Calculated properties

Tl₂Mg₃Te₄ in Ibam, orthorhombic by r2SCAN+rVV10 (remark: with spin-orbit coupling) → ΔE vs. competing phases 67 meV atom⁻¹
ZnIn2S4 in P2/m by HSE06 hybrid DFT → total magnetic moment per atom 0.0 μB/atom